First-principles data

hydrogen-terminated Ge(111) surface, reaction Ga(CH3)3(g) + H* → Ga(CH3)2* + CH4(g) (exchange with a surface group; the two bonds swap partners) at a surface Ge atom, surface cell area 1.25 nm²
functional: r2SCAN+rVV10
Ga-Ge distance at the transition state (a bond that the reaction forms): 2.82 Å
C-H distance at the transition state (a bond that the reaction forms): 1.62 Å
Ga-C distance at the transition state (a bond that the reaction breaks): 2.15 Å
Ge-H distance at the transition state (a bond that the reaction breaks): 1.86 Å
lower bound on the transition state's imaginary frequency: 1016 cm-1